Calculated properties

Calculations on Si on Ga's site with added H near the interface of Al2O3 on cation-terminated In0.5Ga0.5As(001) (3.7 Å into the In0.5Ga0.5As from interface 1, the upper cation-terminated (001) face of In0.5Ga0.5As against Al2O3) with r²SCAN (remark: one site in one model; one charge is only metastable; the passivant doesn't stay bonded at the defect; includes a wider rearrangement of the stack; the same calculation in HSE06 missed its lab check) yield a transition level above valence band of In0.5Ga0.5As (+2/+1) of 0.67 eV.
Calculations on an O vacancy holding one H (charge 0; as H on metal; the missing O was bonded to 1 In, 1 Ga and 1 Zn; nearest metals Ga at 1.3 Å, Zn at 2.2 Å, In at 2.3 Å, In at 3.1 Å and Ga at 3.5 Å) in InGaZnO4 (amorphous, quench rate = 270 K/ps) with HSE06 on r2SCAN geometries (remark: not checked against measurements; a learned potential made the glass; it may ionize in a larger cell; this form is never the stable one in HSE06) yield a standard deviation of the whole ESR pattern from In, Ga and H hyperfine splittings of 73.3 mT, a standard deviation of the whole ESR pattern from In, Ga and H hyperfine splittings (without the nucleus that adds most) of 30.2 mT and a participation ratio of the spin (as a share of a cell of about 170 atoms) of 0.038.
With HSE06 on r2SCAN geometries, we obtain for Te_Sb at the Sb core of the 90° Shockley partial dislocation in gallium antimonide (space group F-43m, no. 216) (Burgers vector 1/6⟨112⟩, line along ⟨110⟩, glide plane (111), core structure: glide set, with the double-period reconstruction, one defect per 17.3 Å of line) (remark: the same calculation in r2SCAN missed its lab check in Si; includes the potential of a charged line, which depends on the cell; an electronic state is unsure) a binding energy to the dislocation (positive if they attract, Fermi level at mid-gap, charge -1 at the core and +1 in the bulk) of 0.51 eV.
Calculations on a defect pair of a silver atom occupying a zinc lattice site and a lithium atom occupying a zinc lattice site (Ag_Zn–Li_Zn) in wurtzite zinc oxide (charge 0, spin 1, about Cs symmetry, nucleus: Ag with 4 O at 2.10 to 2.12 Å, part of the defect and with the most spin) with PBEsol on HSE06 geometries yield a net spin on the atom (in its Voronoi cell) of 0.504 electrons.
With DD-PBE0 on HSE06 geometries, we obtain for a defect pair of a scandium atom occupying a gallium lattice site and a nitrogen vacancy (Sc_Ga–V_N) in wurtzite gallium nitride (space group P63mc, no. 186) (charge -1, spin 1, about Cs symmetry, nucleus: Ga with 4 N at 1.94 to 1.95 Å, 5.08 Å from the atom with the most spin) (remark: the ground state is unsure; the sign means little, as η is near 1) a quadrupole coupling eQVzz/h of ⁶⁹Ga of -1.87 MHz.
Calculations on a defect pair of a hafnium atom occupying an aluminum lattice site and a silicon atom occupying an aluminum lattice site (Hf_Al–Si_Al) in θ-alumina (space group C2/m, no. 12) (in its lowest form at each charge) with r²SCAN (remark: not checked against measurements) yield a relaxation volume (charge 0) of 13.0 Å³, a slope of the formation energy with tensile biaxial strain in the (001) plane (charge 0) of -102 meV/% and a slope of the formation energy with tensile strain under uniaxial stress along [100] (charge 0) of 46 meV/%.
With r2SCAN molecular dynamics, we obtain for one impact of a neutral 50 eV Ar atom on bare (110) face of Mo (incident along the normal, aimed at a point 0.1 Å from the highest Mo atom, on a line that passes 0.10 Å from Mo at the top and 1.47 Å from Mo 2.1 Å below the top, slab at 0 K) (remark: one trajectory, not a mean) a greatest depth of the Ar (below the host's highest atom, negative above it) of -1.20 Å, a closest approach of the projectile to any Mo atom of 1.34 Å and a greatest recoil energy of any of the slab's Mo atoms of 34.86 eV.
Calculations on the gas-phase reaction SiH3N(CH3)2 + (CH3)2NNH2 → SiH3NHN(CH3)2 + HN(CH3)2 with transition-state theory with Eckart tunneling on ωB97M-V//ωB97X-D3(BJ) (remark: this method missed its lab check on rates) yield a log10 of the rate constant in cm³ molecule⁻¹ s⁻¹ (100 °C, high-pressure limit) of -28.8, a log10 of the rate constant in cm³ molecule⁻¹ s⁻¹ (200 °C, high-pressure limit) of -26.2, a log10 of the rate constant in cm³ molecule⁻¹ s⁻¹ (300 °C, high-pressure limit) of -24.4 and a log10 of the rate constant in cm³ molecule⁻¹ s⁻¹ (400 °C, high-pressure limit) of -23.2.